First-principles data

When the (112̄0) surface of TaVB₄ (P6/mmm, No. 191) (9.1 Å slab) is calculated with PBEsol, the work function is 5.0 eV.